Simulation summary

Task: estimate the transition-state theory on ωB97M(2)//ωB97M-V result for the gas-phase reaction Pb(OEt)4 → Pb(OH)(OEt)3 + C2H4 (remark: not checked against measurements).
Answer: log10 of the high-pressure-limit unimolecular rate constant k∞ in s⁻¹ at 200 °C -13.0, log10 of the high-pressure-limit unimolecular rate constant k∞ in s⁻¹ at 300 °C -8.3 and log10 of the high-pressure-limit unimolecular rate constant k∞ in s⁻¹ at 400 °C -4.9

Task: estimate the transition-state theory on CCSD(T)//PBE0-D3(BJ) result for the gas-phase reaction La(OEt)3 → La(OH)(OEt)2 + C2H4 (remark: not checked against measurements).
Answer: log10 of the high-pressure-limit unimolecular rate constant k∞ in s⁻¹ at 200 °C -17.1, log10 of the high-pressure-limit unimolecular rate constant k∞ in s⁻¹ at 300 °C -11.7 and log10 of the high-pressure-limit unimolecular rate constant k∞ in s⁻¹ at 400 °C -7.9

Q: What does transition-state theory on ωB97M-V//PBE0-D3(BJ) give for the gas-phase reaction AlH2(iPr) → AlH3 + propene (remark: not checked against measurements)?
A: The log10 of the high-pressure-limit unimolecular rate constant k∞ in s⁻¹ at 200 °C is -0.3, the log10 of the high-pressure-limit unimolecular rate constant k∞ in s⁻¹ at 300 °C is 2.0 and the log10 of the high-pressure-limit unimolecular rate constant k∞ in s⁻¹ at 400 °C is 3.6.

Task: estimate the transition-state theory on PBE0-D3(BJ) result for the gas-phase reaction Sb(OEt)3 → SbH(OEt)2 + MeCHO (remark: not checked against measurements).
Answer: log10 of the high-pressure-limit unimolecular rate constant k∞ in s⁻¹ at 200 °C -6.2, log10 of the high-pressure-limit unimolecular rate constant k∞ in s⁻¹ at 300 °C -2.9 and log10 of the high-pressure-limit unimolecular rate constant k∞ in s⁻¹ at 400 °C -0.5

Q: What does transition-state theory on ωB97M-V//PBE0-D3(BJ) give for the gas-phase reaction Pb(NEt2)4 → Pb(NHEt)(NEt2)3 + C2H4 (remark: not checked against measurements)?
A: The log10 of the high-pressure-limit unimolecular rate constant k∞ in s⁻¹ at 200 °C is -14.1, the log10 of the high-pressure-limit unimolecular rate constant k∞ in s⁻¹ at 300 °C is -9.3 and the log10 of the high-pressure-limit unimolecular rate constant k∞ in s⁻¹ at 400 °C is -5.9.

Q: What does transition-state theory on r2SCAN-D4//PBE0-D3(BJ) give for the gas-phase reaction SbH2(tBu) → SbH + isobutane (remark: not checked against measurements; the products need a change of spin)?
A: The log10 of the high-pressure-limit unimolecular rate constant k∞ in s⁻¹ at 200 °C is -5.2, the log10 of the high-pressure-limit unimolecular rate constant k∞ in s⁻¹ at 300 °C is -2.0 and the log10 of the high-pressure-limit unimolecular rate constant k∞ in s⁻¹ at 400 °C is 0.4.

Task: estimate the transition-state theory on ωB97M-V//PBE0-D3(BJ) result for the gas-phase reaction Zn(NiPr2)2 → ZnH(NiPr2) + iPrN=CMe2 (remark: not checked against measurements).
Answer: log10 of the high-pressure-limit unimolecular rate constant k∞ in s⁻¹ at 200 °C -5.8, log10 of the high-pressure-limit unimolecular rate constant k∞ in s⁻¹ at 300 °C -2.4 and log10 of the high-pressure-limit unimolecular rate constant k∞ in s⁻¹ at 400 °C 0.0